Crystal	Case	Method	Harmonic wavenumber of the band's lowest mode [cm-1]	Harmonic wavenumber of the band's highest mode [cm-1]
H/Si(110) (H-capped everywhere but the reacting site)	band of the antisymmetric deformation of GeH3 bonded to Si (2 modes per cell) at the reacting site before the step GeH3* → GeH* + H2(g) (at two bonded surface atoms (Si-GeH3 and Si-H)), cell covering 1.3 square nanometres	r2SCAN+rVV10	876	883